Q: What does r2SCAN meta-GGA give for BaMg2MnH8 [P-3m1]?
A: The Vzz at the Ba nucleus is -1.56 ×10²¹ V/m², the (Vxx − Vyy)/Vzz at the Ba site is 0.00, the Ba NQCC (absolute value) is 8.91 MHz, the max. NQR freq. (Ba) is 4.46 MHz, the Vzz at the Mg nucleus is -0.60 ×10²¹ V/m² and the (Vxx − Vyy)/Vzz at the Mg site is 0.00.

Task: estimate the r2SCAN meta-GGA result for AuCu3-type YPd₃.
Answer: Vzz at the Y nucleus 0.00 ×10²¹ V/m²

Q: What does r2SCAN+rVV10 give for Ta₂NbTe₂Se₄ [P3m1, no. 156]?
A: The Vzz at the Nb nucleus is -7.34 ×10²¹ V/m², the (Vxx − Vyy)/Vzz at the Nb site is 0.00, the Nb NQCC (absolute value) is 56.8 MHz and the max. NQR freq. (Nb) is 9.47 MHz.

Q: What does r2SCAN meta-GGA give for ScZrRuAg [P4mm, no. 99]?
A: The Vzz at the Sc nucleus is -0.08 ×10²¹ V/m², the (Vxx − Vyy)/Vzz at the Sc site is 0.00, the Sc NQCC (absolute value) is 0.445 MHz, the max. NQR freq. (Sc) is 0.095 MHz, the Vzz at the Zr nucleus is 1.23 ×10²¹ V/m² and the (Vxx − Vyy)/Vzz at the Zr site is 0.00.